{"formula": "K₃MoO₄", "sg": "P2₁/c", "case": "temperature: 300, mass of: K, mass: 85.5", "xc": "Boltzmann equation in r²SCAN+U, with K's mass set to 85.5", "remark": "without scattering by spins", "r2SCAN+U Boltzmann-transport lattice thermal conductivity κ_lat at room temperature, averaged over x, y and z, with the mass of one element artificially changed [W/mK]": 0.67, "phonon thermal conductivity κph in the best heat-conducting direction at room temperature with the mass of one atomic species altered (Boltzmann transport, r2SCAN with a Hubbard U correction) [W/mK]": 0.77, "lowest directional κL at room temperature (r2SCAN+U, phonon BTE, one element's mass altered) [W/mK]": 0.53, "lattice thermal conductivity anisotropy ratio κ_max/κ_min at room temperature (BTE, r2SCAN+U, one element's mass changed)": 1.47, "average isotopically pure lattice thermal conductivity at room temperature (BTE, r2SCAN+U, atomic mass of one element modified) [W/mK]": 0.68, "r²SCAN+U phonon BTE thermal conductivity in the a direction at room temperature with a modified mass for one atomic species [W/mK]": 0.76}
{"formula": "CuO₂Rh", "sg": "P6₃/mmc", "case": "temperature: 300, mass of: Rh, mass: 45.0", "xc": "Boltzmann equation in r²SCAN+U, with Rh's mass set to 45", "r2SCAN+U Boltzmann-transport lattice thermal conductivity κ_lat at room temperature, averaged over x, y and z, with the mass of one element artificially changed [W/mK]": 82.90, "phonon thermal conductivity κph in the best heat-conducting direction at room temperature with the mass of one atomic species altered (Boltzmann transport, r2SCAN with a Hubbard U correction) [W/mK]": 84.69, "lowest directional κL at room temperature (r2SCAN+U, phonon BTE, one element's mass altered) [W/mK]": 79.31, "lattice thermal conductivity anisotropy ratio κ_max/κ_min at room temperature (BTE, r2SCAN+U, one element's mass changed)": 1.07, "average isotopically pure lattice thermal conductivity at room temperature (BTE, r2SCAN+U, atomic mass of one element modified) [W/mK]": 86.29, "mean relative phonon linewidth at room temperature (BTE, r2SCAN+U, one element's mass changed) [%]": 0.52}
{"formula": "Pt2TiO6", "sg": "P42/mnm", "case": "temperature: 300, mass of: Pt, mass: 47.9", "xc": "Boltzmann equation in r²SCAN+U, with Pt's mass set to 47.9", "r2SCAN+U Boltzmann-transport lattice thermal conductivity κ_lat at room temperature, averaged over x, y and z, with the mass of one element artificially changed [W/mK]": 32.59, "phonon thermal conductivity κph in the best heat-conducting direction at room temperature with the mass of one atomic species altered (Boltzmann transport, r2SCAN with a Hubbard U correction) [W/mK]": 38.25, "lowest directional κL at room temperature (r2SCAN+U, phonon BTE, one element's mass altered) [W/mK]": 29.76, "lattice thermal conductivity anisotropy ratio κ_max/κ_min at room temperature (BTE, r2SCAN+U, one element's mass changed)": 1.29, "average isotopically pure lattice thermal conductivity at room temperature (BTE, r2SCAN+U, atomic mass of one element modified) [W/mK]": 33.07, "mean relative phonon linewidth at room temperature (BTE, r2SCAN+U, one element's mass changed) [%]": 0.72}
{"formula": "O₈V₃Zr", "sg": "Pc", "case": "temperature: 300, mass of: Zr, mass: 178.5", "xc": "Boltzmann equation in r²SCAN+U, with Zr's mass set to 178.5", "remark": "without scattering by spins", "r2SCAN+U Boltzmann-transport lattice thermal conductivity κ_lat at room temperature, averaged over x, y and z, with the mass of one element artificially changed [W/mK]": 4.24, "phonon thermal conductivity κph in the best heat-conducting direction at room temperature with the mass of one atomic species altered (Boltzmann transport, r2SCAN with a Hubbard U correction) [W/mK]": 4.74, "lowest directional κL at room temperature (r2SCAN+U, phonon BTE, one element's mass altered) [W/mK]": 3.53, "lattice thermal conductivity anisotropy ratio κ_max/κ_min at room temperature (BTE, r2SCAN+U, one element's mass changed)": 1.34, "average isotopically pure lattice thermal conductivity at room temperature (BTE, r2SCAN+U, atomic mass of one element modified) [W/mK]": 4.26, "r²SCAN+U phonon BTE thermal conductivity in the a direction at room temperature with a modified mass for one atomic species [W/mK]": 4.49}
{"formula": "Mg₃MnO₄", "sg": "R-3m", "case": "temperature: 300, mass of: Mn, mass: 24.3", "xc": "Boltzmann equation in r²SCAN+U, with Mn's mass set to 24.3", "remark": "without scattering by spins", "r2SCAN+U Boltzmann-transport lattice thermal conductivity κ_lat at room temperature, averaged over x, y and z, with the mass of one element artificially changed [W/mK]": 28.72, "phonon thermal conductivity κph in the best heat-conducting direction at room temperature with the mass of one atomic species altered (Boltzmann transport, r2SCAN with a Hubbard U correction) [W/mK]": 29.44, "lowest directional κL at room temperature (r2SCAN+U, phonon BTE, one element's mass altered) [W/mK]": 27.27, "lattice thermal conductivity anisotropy ratio κ_max/κ_min at room temperature (BTE, r2SCAN+U, one element's mass changed)": 1.08, "average isotopically pure lattice thermal conductivity at room temperature (BTE, r2SCAN+U, atomic mass of one element modified) [W/mK]": 30.45, "r²SCAN+U phonon BTE thermal conductivity in the a direction at room temperature with a modified mass for one atomic species [W/mK]": 29.44}
{"formula": "CuO₂Pt", "sg": "Pmna", "case": "temperature: 300, mass of: Pt, mass: 106.4", "xc": "Boltzmann equation in r²SCAN+U, with Pt's mass set to 106.4", "remark": "without scattering by spins", "r2SCAN+U Boltzmann-transport lattice thermal conductivity κ_lat at room temperature, averaged over x, y and z, with the mass of one element artificially changed [W/mK]": 49.56, "phonon thermal conductivity κph in the best heat-conducting direction at room temperature with the mass of one atomic species altered (Boltzmann transport, r2SCAN with a Hubbard U correction) [W/mK]": 52.23, "lowest directional κL at room temperature (r2SCAN+U, phonon BTE, one element's mass altered) [W/mK]": 44.34, "lattice thermal conductivity anisotropy ratio κ_max/κ_min at room temperature (BTE, r2SCAN+U, one element's mass changed)": 1.18, "average isotopically pure lattice thermal conductivity at room temperature (BTE, r2SCAN+U, atomic mass of one element modified) [W/mK]": 50.63, "r²SCAN+U phonon BTE thermal conductivity in the a direction at room temperature with a modified mass for one atomic species [W/mK]": 52.11}